We ran transition-state theory on rev-vdW-DF2//r2SCAN+rVV10 on the reaction GeH3Cl(g) → GeH3* + Cl* (dissociative adsorption) at two neighbouring rebonded atoms at a step's foot (bare Si and bare Si) on otherwise H-covered Si(001)-(2×1) with SB steps (rebonded) (4.73 nm² surface cell) (remark: r2SCAN+rVV10 missed its lab check on barriers; a lower path may exist) and found that its log10 of the reaction rate per free site in s⁻¹ from the gas at 1 Torr and 800 °C is 4.2, its log10 of the reaction rate per free site in s⁻¹ from the gas at 1 Torr and 1000 °C is 4.0, its base-10 logarithm of the rate constant (s⁻¹) at 400 °C, with the adsorbed state as the initial state is 11.5, its base-10 logarithm of the rate constant (s⁻¹) at 600 °C, with the adsorbed state as the initial state is 11.7, its base-10 logarithm of the rate constant (s⁻¹) at 800 °C, with the adsorbed state as the initial state is 11.9 and its base-10 logarithm of the rate constant (s⁻¹) at 1000 °C, with the adsorbed state as the initial state is 11.9.
When the reaction Ge-S + HBr → Ge-Br + H-S of one molecule with one Ge-S bond in amorphous-phase GeS2 (attack on Ge bonded to 3 S, cleaving one 2.14 Å bond to S that bridges 2 Ge at 104°, site chosen for low product energy) is calculated with rev-vdW-DF2 on r2SCAN+rVV10 geometries (remark: the same calculation in r2SCAN+rVV10 missed its lab check on reaction energies; a learned potential made the glass; the molecule splits at another bond first; the attacked bond doesn't fully break), the ΔE_rxn (vs. free molecule + empty glass, negative = favourable) is -1.02 eV.
When vacancy-mediated W diffusion in AuAl2 (purple gold) [Fm-3m] (substitutional on the Al site, paired with V_Al) is calculated with RPBE on r2SCAN geometries (remark: not checked against measurements), the solute–vacancy binding energy (positive = attractive) is 1.04 eV.
When interstitial Ir in Ta [Im-3m] is calculated with optB86b-vdW on r2SCAN geometries (remark: not checked against measurements), the E_sol(Ir) vs. bulk Ir is 2.88 eV.
When F on O's site next to Y on Zr's site in monoclinic ZrO2 [P21/c] (charge +1, spin 1/2, on the O site with 3 Zr at a mean 2.09 Å, about C1 symmetry, nucleus: Y with 6 O at 2.17 to 2.40 Å and 1 F at 2.23 Å, part of the defect, 2.4 Å from the atom with the most spin) is calculated with DD-PBE0 on HSE06 geometries, the integrated spin magnetization in the atom's Voronoi volume is -0.001 electrons.
We ran LAK on r2SCAN geometries on an In atom (neighbours O at 2.02, 2.11, 2.20, 2.26 and 2.28 Å; nearest metal Zn at 2.96 Å; 2.24 Å from the defect) at an O vacancy with one H 2.1 Å away (charge 0; as H on metal; the missing O was bonded to 1 In, 1 Ga and 2 Zn; the metals nearest to the vacant site are Zn at 1.6 Å, Zn at 1.9 Å, In at 2.2 Å, Ga at 3.0 Å and Ga at 3.5 Å) in amorphous indium gallium zinc oxide with an atomic ratio of In:Ga:Zn = 1:1:2 (remark: a learned potential made the glass; it may ionize in a larger cell; this form is never the stable one in HSE06) and found that its s-channel spin population in the atom's projector augmented-wave sphere is 0.004 electrons, its α minus β p-electron population in the atom's PAW sphere is 0.009 electrons and its l = 2 spin population in the atom's PAW augmentation sphere is 0.008 electrons.
We ran RPBE ΔSCF on r2SCAN+rVV10 geometries on an O atom (in C2CoNO3; bonded to N) of reacted Co(CO)3(NO) (split into C2CoNO3 (on Ir) and CO (on Ir)) on pristine Ir(111) (surface coverage 0.98 nm⁻²) (remark: its lab check passed, but had no case like this; other products may be lower) and found that its EB(O 1s) (EF = 0, calibrated to one experimental line) is 531.33 eV.
When the reaction Hf* + 4 Cl* + CH3COOH(g) → Hf vacancy + HfCl3(CH3COO)(g) + HCl(g) at a top Hf atom (originally bonded to 4 O and 3 Cl) on chlorinated m-HfO2(-111) with 9.2 Cl/nm² (1.31 nm² surface cell) is calculated with r2SCAN+rVV10 (remark: this method missed its lab check on which materials etch; includes the strain of a crowded layer; may include a rearrangement of the surface), the overall ΔE per removed atom is 1.46 eV.
We ran PBEsol on diffusion of interstitial Ar in θ-aluminium oxide [C2/m] (path: the lowest for long-range travel along one line, charge 0) (remark: not checked against measurements) and found that its migration energy ΔEm is 0.31 eV, its activation volume for migration (positive when the barrier increases with pressure) is 0.0 Å³, its dE_m/dε for in-plane biaxial strain, (001) plane (ε > 0 in tension) is -10 meV/% and its strain derivative of the migration barrier for uniaxial stress along [100] (tensile strain positive) is 24 meV/%.
When ferroelectric t-PbTiO3(001) (space group P4mm) between O-terminated IrO2(110) electrodes in short circuit (11 cation planes thick, ending in TiO2, rutile IrO2 strained to fit the film, abrupt single-domain model) is calculated with RPBE on r2SCAN+rVV10 geometries (remark: the same calculation in HSE06 missed its lab check; an electrode reconstructed; a band edge is near the Fermi level in r2SCAN+rVV10, so carriers may spill into the film), the φBn at the interface where P points from the electrode into the film is 1.50 eV, the Φn (P pointing toward the interface) is 1.03 eV, the p-type SBH (polarization away from the interface) is 0.24 eV and the p-type SBH (polarization into the interface) is 0.71 eV.
When a S–Ga defect pair (S_{As}–Ga_{As}) in zinc-blende gallium(III) arsenide (charge +1, spin 1, about Cs symmetry, nucleus: Ga with 4 Ga at 2.39 to 2.52 Å, part of the defect and with the most spin) is calculated with PBEsol on HSE06 geometries (remark: the ground state is unsure), the integrated spin magnetization in the atom's Voronoi volume is 0.373 electrons.
We ran r2SCAN+rVV10 on a metal-ferroelectric-metal stack of (001)-oriented Pca2_1 Hf0.5Zr0.5O2 and Ni(001) electrodes at zero bias (6 cation monolayers, chemically ordered alloy, epitaxially strained fcc Ni, ideal abrupt monodomain, nonpolar reference cubic fluorite, at the interface carrying the positive polarization bound charge) (remark: not checked against measurements) and found that its interlayer spacing between the last cation layer of the film and the first electrode layer is 2.28 Å, its buckling of the first electrode layer is 0.48 Å, its areal Bader charge density of the nearer half of the electrode is -1.26 e/nm², its mean magnetic moment in the electrode's first plane is 0.63 μB, its average Bader charge of the film's outermost O atoms is -1.26 e and its maximum height of the film's O atoms above its outermost cation plane is 0.56 Å.